DFT results

According to r2SCAN+rVV10, a free-standing (101) slab of polar orthorhombic (Pca21) ZrO2 with 6 cation layers (polarized along c, with OH⁻ and H⁺ bound to the positive and negative surfaces respectively, each at a coverage of 1 per 37 Å²) (remark: not checked against measurements) has a polar displacement in the film's middle as a share of the bulk's (along the bulk's direction) of 115 %, a polar displacement of the cations relative to the anions in the film's middle (in-plane magnitude) of 0.232 Å and a polar displacement of the cations relative to the anions in the film's middle (toward the positive face) of 0.237 Å.
At the r2SCAN+rVV10 level, a free-standing (011) slab of polar orthorhombic (Pca21) Hf0.5Zr0.5O2 with 8 cation layers (polarization along c, alternating Hf and Zr planes, 1 F⁻ adsorbed on the positive surface and as many H⁺ on the negative surface per 37 Å² cell) (remark: not checked against measurements) shows a polar displacement in the film's middle as a share of the bulk's (along the bulk's direction) of 105 %, a polar displacement of the cations relative to the anions in the film's middle (in-plane magnitude) of 0.213 Å and a polar displacement of the cations relative to the anions in the film's middle (toward the positive face) of 0.217 Å.
At the r2SCAN+rVV10 level, a free-standing (111) slab of polar orthorhombic (Pca21) HfO2 with 5 cation layers (polarized along c, with NH2⁻ and H⁺ bound to the positive and negative surfaces respectively, each at a coverage of 1 per 45 Å²) (remark: not checked against measurements) shows a polar displacement in the film's middle as a share of the bulk's (along the bulk's direction) of 103 %, a polar displacement of the cations relative to the anions in the film's middle (in-plane magnitude) of 0.233 Å and a polar displacement of the cations relative to the anions in the film's middle (toward the positive face) of 0.180 Å.